Q: What does PBEsol give for the band of the Si-H stretch of SiH2 bonded to Ge and Si (2 modes per cell) at the reacting site after the step Si2H6(g) → Si2H5* + H* (at two bonded surface atoms (bare Ge and bare Ge)) on Si(110) covered with hydrogen except at the reacting site (1.3 nm² cell) (remark: not checked against measurements; the product may have lower forms)?
A: The infrared intensity (per cell, field normal to the surface) is 6.6 km/mol.

Task: estimate the PBEsol result for the band of the Si-O stretch of O bonded to two Si (mixed with the O-Si stretch of SiH3 bonded to O; one mode per cell) at the reacting site before the step O-SiH3* + H2O → O-SiH2(OH)* + H2 (earlier: SiH3(NiPr2) binds at O-H and loses NiPr2 as HNiPr2) on (101) surface of α-cristobalite SiO₂ with 4.9 Q³ silanols/nm² (1.6 nm² cell) (remark: not checked against measurements; rough, from few k-points).
Answer: infrared intensity (per cell, summed over both in-plane directions) 93 km/mol